Computed values

Calculations on tetragonal MoB with r²SCAN + SOC + Boltzmann transport (remark: the same calculation in r2SCAN missed its lab check) yield a phonon-limited resistivity at 673 K (along a) of 32.9 μΩ cm, a phonon-limited resistivity at 673 K (along c) of 45.2 μΩ cm and a phonon-limited resistivity at 673 K (averaged over directions) of 36.2 μΩ cm.